Calculated properties

RbMgAuS2 (Cmme) was studied in HSE06, where its theoretical VBM–CBM gap equals 2.95 eV.

LiFePtO$_{4}$ (#74) was studied in r2SCAN+U, where its per-atom electron population of the occupied Fe(3d) states equals 5.6, its mean energy of the filled iron 3d states measured from the valence band edge equals -6.39 eV, its per-atom electron population of the occupied Pt(5d) states equals 7.6, its mean energy of the filled platinum 5d states measured from the valence band edge equals -4.00 eV, its per-atom electron population of the occupied O(2p) states equals 5.0 and its mean energy of the filled oxygen 2p states measured from the valence band edge equals -3.85 eV.

Within r²SCAN, CaLaGa$_{2}$ (#38) is found to have a bulk modulus of 47 GPa.

BaCu$_{3}$Al$_{2}$ (#63) was studied in r²SCAN (remark: metallic, and in good metals electrons carry most of the heat), where its B/G equals 1.97, its longitudinal wave velocity equals 4.53 km s⁻¹, its speed of sound (transverse waves) equals 2.49 km s⁻¹, its average sound speed v$_{avg}$ equals 2.78 km s⁻¹, its Debye temperature equals 311 K and its minimum lattice thermal conductivity κ$_{min}$ equals 0.75 W/(m K).

BiPtTe (P3m1) was studied in r2SCAN+rVV10, where its lightness (L*) equals 82, its color coordinate a* equals -3, its CIELAB b* equals -4 and its chroma C* equals 5.

Within r2SCAN shifted to the HSE06 gap, CaY$_{2}$F$_{8}$ (#12) is found to have an E$_{onset}$ (direct absorption, α = 1/μm) of 9.46 eV, a theoretical energy difference ΔE (absorption onset minus band gap) of 0.11 eV, an E$_{onset}$ (direct absorption, α = 10/μm) of 10.39 eV, an α at 589 nm (direct transitions only) of 0.00 per μm and an ideal solar cell efficiency for a 0.5 μm thick absorber with direct absorption only of 0.0 %.

Sc$_{6}$PS$_{4}$ (#63) was studied in r²SCAN, where its average volume per atom equals 18.2 Å³ per atom.

Sr2PdCu3Sb4 (P-4m2) was studied in r²SCAN, where its bare Drude plasma energy equals 4.29 eV, its smallest eigenvalue of the unscreened plasma frequency tensor equals 3.09 eV, its lowest bulk plasmon energy equals 13.42 eV, its α$_{s}$ (opaque sample) equals 43 %, its visible light transmittance of a 10 nm film equals 47 % and its hyperbolic spectral bandwidth Δ(ħω) equals 0.00 eV.

Nb5Pt4Cu (P4/mmm) was studied in r²SCAN, where its Cu-site V$_{zz}$ equals -2.28 ×10²¹ V/m², its EFG asymmetry parameter η at the Cu site equals 0.00, its magnitude of e²qQ/h at the Cu site equals 12.1 MHz and its highest nuclear quadrupole resonance frequency of copper equals 6.05 MHz.

Within r2SCAN+U+rVV10, Tl$_{2}$MnSnI$_{6}$ (#146) is found to have a conduction-band density-of-states effective mass of 1.1 m_e, an effective density of states at the conduction band edge at 300 K of 2.8e+19 cm^-3, an energy distance to the next-lowest conduction band with the same spin orientation of 0.38 eV, a m$_{h}$ of 1.9 m_e, a valence-band density-of-states effective mass of 2.6 m_e and an effective density of states in the valence band at 300 K of 1e+20 cm^-3.

Th$_{2}$N$_{2}$Po (#139) was studied in r²SCAN, where its per-atom electron population of the occupied Po(6p) states equals 4.6 and its mean energy of the filled polonium 6p states measured from the valence band edge equals -1.83 eV.

Within r²SCAN, KTl2PaBr8 (P2/m) is found to have a r2SCAN-calculated gap in the absence of spin-orbit effects of 1.07 eV.